Computed values

interstitial H near the interface of nitrided SiO2 on Si0.75Ge0.25(110) strained to Si (0.5 Å into the amorphous SiO2 from interface 1, bonded to 1 N at charge +1, bonded to 1 Si at charge -1) was studied in HISS (remark: one site in one model; one charge is only metastable; the same calculation in HSE06 missed its lab check), where its Fermi level position above the Si0.75Ge0.25 VBM where the stable charge state changes between +1 and -1 equals 1.25 eV.